B3LYP-D4/C-PCM gives the aqueous-phase TS2 for H3O⁺ acid hydrolysis of the In-As bond in the InAs model cluster In(OH)2(H2O)-AsH2 (no further explicit waters, etchant at 1 mol/L, hydrolysis; at this point: In-As breaks) an In–As(leaving group) distance of 3.586 Å and an absolute value of the imaginary frequency of 58 cm⁻¹.
B3LYP-D4/C-PCM predicts that the In(OH)2(H2O)-AsH2 cluster model of InAs at the second transition state of indium–arsenic bond scission by OH⁻ in aqueous medium (2 further explicit waters, etchant at 1 mol/L, hydrolysis; at this point: H transfer) has an In–As(leaving group) distance of 4.314 Å and an absolute value of the imaginary frequency of 1248 cm⁻¹.